Calculated properties

Formula	Space group	System	Functional	Remark	Result
hydroxylated α-Al2O3 (0001) facet with bridge-bonded OH at a surface concentration of 15.3/nm²	-	B atom (in B2H5; bonded to 4 H and B) of the adsorbed product of the step O-H* + B2H6 → O-B2H5* + H2, coverage 0.73 per nm²	r2SCAN ΔSCF on r2SCAN+rVV10 geometries	not checked against measurements; the product may have lower forms	core-level B 1s binding-energy shift (relative to B bonded to 4 H and B in gaseous B2H6) -2.81 eV; initial-state part of the B 1s shift (relative to B bonded to 4 H and B in gaseous B2H6) -1.39 eV; final-state (screening) part of the B 1s shift (relative to B bonded to 4 H and B in gaseous B2H6) -1.42 eV
α-quartz SiO2	P3221	interstitial B, charge -1, atom: B with 1 O at 1.31 Å and 2 Si at 1.96 to 1.98 Å, part of the defect	PBEsol ΔSCF on r2SCAN geometries	such values missed their lab check, which had only other elements	core-level B 1s binding-energy shift (relative to B on Si's site at charge -1) -3.00 eV
wurtzite gallium nitride	P6_3mc	B dopant on a Ga site next to a N self-interstitial, charge -1, atom: B with 4 N at 1.44 to 1.70 Å, part of the defect	r2SCAN ΔSCF	such values missed their lab check, which had only other elements	core-level B 1s binding-energy shift (relative to B on Ga's site at charge 0) -1.49 eV; initial-state part of the B 1s shift (relative to B on Ga's site at charge 0) -1.60 eV; final-state (screening) part of the B 1s shift (relative to B on Ga's site at charge 0) 0.11 eV
c-boron nitride	-	N-on-B antisite defect, charge 0, atom: B with 4 N at 1.46 to 1.59 Å, 2.9 Å from the defect	PBEsol ΔSCF on r2SCAN geometries	such values missed their lab check, which had only other elements	core-level B 1s binding-energy shift (relative to the perfect crystal) -0.69 eV